Simulation summary

Q: What does DFT-PBEsol give for a neutral Hf vacancy (V_Hf) in Fe7Hf2 (C2/m) (36-atom supercell)?
A: The density of states within about 0.4 eV of the Fermi level is 1.035 states/eV per atom, the spin polarisation near the Fermi level is -10.54 %, the net spin moment of the cell is 51.55 μB and the largest spin moment on one atom is 2.201 μB.

Q: What does DFT-r2SCAN give for neutral antisite Al on the Mg sublattice (Al_Mg) in AlCuMg3PdY3 (P3) (27-atom supercell)?
A: The density of states within about 0.4 eV of the Fermi level is 0.655 states/eV per atom.

Q: What does DFT-r2SCAN give for an In-on-Al substitution (In_Al) in Al2YZn2 (I4/mmm) (substitution level 1/10)?
A: The density of states within about 0.4 eV of the Fermi level is 0.256 states/eV per atom.

Task: estimate the r2SCAN+SOC result for Ru3Ti4 (R-3) (remark: doubtful: the average over energy may be far from the value at the Fermi level itself, and can even change the other way).
Answer: density of states within about 0.4 eV of the Fermi level 0.654 states/eV per atom

Task: estimate the DFT-r2SCAN result for a neutral Y vacancy (V_Y) in Pd5TeY (P4/mmm) (28-atom supercell).
Answer: density of states within about 0.4 eV of the Fermi level 0.364 states/eV per atom

Q: What does DFT-r2SCAN give for a neutral Co interstitial (Co_i) in Co4GaY4 (C2/m) (27-atom supercell)?
A: The density of states within about 0.4 eV of the Fermi level is 1.000 states/eV per atom.

Q: What does rVV10 give for Mo4SSe15Ti2W2 (P1)?
A: The density of states within about 0.4 eV of the Fermi level is 0.405 states/eV per atom.

Task: estimate the DFT-r2SCAN result for a Cl-on-O substitution (Cl_O) in infinite-layer LaNiO2 (substitution level 1/16).
Answer: density of states within about 0.4 eV of the Fermi level 0.096 states/eV per atom, net spin moment of the cell 0.000 μB and largest spin moment on one atom 0.999 μB